Calculated properties

[HSE06-D3(BJ)//r2SCAN+rVV10] amorphous HfO2 with a surface F density of 6.7 nm⁻², reaction [C4H9S]* + Ru(tmm)(CO)3 → [C4H9S]Ru(tmm)(CO)2* + CO (Ru(tmm)(CO)3 = tricarbonyl(trimethylenemethane)ruthenium) at a full inhibitor layer of butanethiol (bound by BuSH + F* → C4H9S* + HF; 4.2 per nm²), less one molecule per cell,, 1.19 nm² cell (remark: not checked against measurements; an unconfirmed saddle; one patch of a glass that a learned potential made; the slab has a lower form): transition-state energy relative to the separated reactants = 1.23 eV, activation barrier from the adsorbed state = 2.00 eV